DLPNO-CCSD(T)/CBS//B3LYP-D4 plus ωB97M-V/SMD solvation predicts that Si-Si bond oxidation by Cl2 in water (silicon cluster model Si(SiH3)(OH)2-SiH3) (3 further explicit waters, etchant at 1 mol/L, one-step oxidation) (remark: this method missed its lab check; the change with temperature is unreliable) has a log10 of the Eyring rate constant per bond (s⁻¹) at 80 °C and 1 M etchant of 0.9. rev-vdW-DF2 predicts that the decomposition of surface-bound CH3C(O)O to surface-bound CH3CO and oxygen adatom on Pt(111) (remark: not checked against measurements) has a reaction energy for separately adsorbed reactants and products of 0.64 eV. rev-vdW-DF2 gives the reaction SiCl2I* → SiCl2* + I* on Si/Ti-terminated Ti5Si3(0001) (remark: not checked against measurements; the program warned about an electronic state) a reaction energy for separately adsorbed reactants and products of -1.49 eV. PBEsol ΔSCF on r2SCAN+rVV10 geometries gives a C atom (bonded to 3 H and N; one of 4 alike) of intact adsorbed Hf(NEtMe)4 on bare Ru(0001) (coverage 0.63 per nm²) (remark: not checked against measurements) a core-level C 1s binding-energy shift (relative to C bonded to 3 H and N in gaseous Hf(NEtMe)4, a mean over 4 such atoms, after adding the adsorbate-free surface's work function) of -0.31 eV. r2SCAN+rVV10//rev-vdW-DF2 predicts that the reaction AlH3(N(CH3)3)* → AlH2(N(CH3)3)* + H* on Al/Ir-terminated IrAl(110) precovered with 2.9 PF3 per nm² (1.02 nm² cell) (remark: the same calculation in rev-vdW-DF2 missed its lab check on clean surfaces' barriers) has a transition-state energy relative to the gas-phase reactant of -3.69 eV and a change in transition-state energy from the clean surface, with both energies relative to the gas of 0.37 eV. G0W0@ωB97X-D3(BJ)//ωB97X-D3(BJ) predicts that gaseous Pt(MeCp) (name: (methylcyclopentadienyl)platinum) (remark: not checked against measurements) has a binding energy of occupied level 19 counted down from the HOMO, degenerate levels counted once of 21.1 eV, a binding energy of occupied level 20 counted down from the HOMO, degenerate levels counted once of 22.4 eV, a binding energy of occupied level 21 counted down from the HOMO, degenerate levels counted once of 23.8 eV and a binding energy of occupied level 22 counted down from the HOMO, degenerate levels counted once of 26.5 eV. rev-vdW-DF2 gives an ordered monolayer of the carboxylic acid C13H26O2 (R-COOH → RCOO* + ½ H2, R = dodecyl) on clean Al(111) (3.63 molecules per nm², 1 per cell) (remark: not checked against measurements) a bare-surface work function Φ0 of 4.30 eV. transition-state theory on r2SCAN+rVV10 gives the reaction Nb-O + H2S → Nb-SH + H-O of one molecule with one Nb-O bond in a-Nb2O5 (at one 1.83 Å bond picked for a low product, with the attacked Nb bonded to 5 O, and the leaving O to 2 Nb at an angle of 109° to the bond) (remark: not checked against measurements; a learned potential made the glass; may be several orders of magnitude too high; the search is unsure in glasses with a metal; the attacked bond doesn't fully break; no tunnelling or back reaction) a common logarithm of the rate constant in s⁻¹ at T = 25 °C, given a molecule neighboring the bond of 6.5 and a base-10 logarithm of the per-bond reaction rate in s⁻¹ under equilibrium with the gas phase (p = 1 bar, T = 25 °C) of 0.8. LAK on r2SCAN geometries gives an O atom (bonded to 3 Ga; 2.64 Å from the defect) at interstitial H (charge -1; as H on metal; nearest metals Ga at 1.6 Å, Ga at 2.0 Å, Ga at 3.1 Å, Ga at 3.6 Å and Ga at 3.6 Å) in amorphous Ga2O3 (remark: such values missed their lab check; a learned potential made the glass; usually not the lowest form at this charge) a nuclear quadrupole coupling constant C_Q of ¹⁷O of 5.82 MHz. r²SCAN predicts that a substitutional sodium impurity at the zinc site complexed with a substitutional sulfur impurity at the oxygen site in wurtzite ZnO (space group P63mc) (charge +1) (remark: such values missed their lab check) has an O 1s XPS binding energy shift from the pristine host (initial-state approximation, one atom 1.5 Å away from the defect center) of 1.52 eV, an initial-state O 1s core-level binding-energy shift relative to the perfect crystal, averaged over 2 atoms 2.4 Å from the defect center of -0.62 eV, an O 1s XPS binding energy shift from the pristine host (initial-state approximation, one atom 3.4 Å away from the defect center) of 0.19 eV, an O 1s XPS binding energy shift from the pristine host (initial-state approximation, one atom 3.7 Å away from the defect center) of 0.74 eV, an O 1s XPS binding energy shift from the pristine host (initial-state approximation, one atom 3.8 Å away from the defect center) of 0.71 eV and an O 1s XPS binding energy shift from the pristine host (initial-state approximation, one atom 3.9 Å away from the defect center) of 0.37 eV. rev-vdW-DF2 predicts that an ordered monolayer of the phosphonic acid C6H2F5O3P (R-PO(OH)2 → RPO3H* + ½ H2, R = pentafluorophenyl) on bare W(110) (4.04 molecules per nm², 2 per cell) (remark: this kind of calculation missed its lab check; such tilts were far too large) has an average chain tilt angle with respect to the surface normal of 6.5 degrees. RPBE predicts that the Ti-terminated C49 TiSi2(010) / 7 atomic planes of Ta-terminated rock-salt TaN(111) / Ti-terminated C49 TiSi2(010) junction (listed from the bottom up, matched at 8:12:8 surface cells, strained by up to 2.9%, each crystal's close-packed rows turned from the last one's by 11° then 11°) (remark: the same calculation in r2SCAN missed its lab check; an idealized interface) has a work of adhesion between the TaN and the upper TiSi2 of 3.59 J m⁻².